DFT results

According to r2SCAN, Li3O4Pu (space group I4/mmm, #139) has a NN Pu–O separation of 1.96 angstrom and a NN Li–O separation of 2.07 angstrom.
According to r2SCAN, Sr2AgGa2 (space group Amm2) has a distance between nearest gallium atoms of 2.74 angstrom, a NN Ag–Ga separation of 2.79 angstrom, a NN Sr–Ga separation of 3.25 angstrom and a NN Sr–Ag separation of 3.26 angstrom.
According to r²SCAN+U, AsO5U (space group C2/c, #15) has a NN As–O separation of 1.68 angstrom and a NN U–O separation of 2.07 angstrom.
According to r2SCAN, Ga3IrSr2 (space group P63/mmc, #194) has a distance between nearest gallium atoms of 2.67 angstrom, a NN Ir–Ga separation of 2.68 angstrom and a NN Sr–Ga separation of 3.18 angstrom.